Computed values

Compound	Method	Remark	Total thermal conductivity k (100 K) [W/m·K]	Total thermal conductivity k (150 K) [W/m·K]	Total thermal conductivity k (200 K) [W/m·K]	Total thermal conductivity k (250 K) [W/m·K]	Total thermal conductivity k (400 K) [W/m·K]	Total thermal conductivity k (500 K) [W/m·K]
Cu25Nb18.8Ni18.8Ti18.8Zr18.8 glass	r2SCAN meta-GGA	a learned potential made the glass; this method failed its lab check	2.05	2.91	3.73	4.54	6.95	8.56
Mo58Si12B6N24 glass	r2SCAN meta-GGA	a learned potential made the glass; this method failed its lab check	1.69	2.40	3.07	3.73	5.75	7.13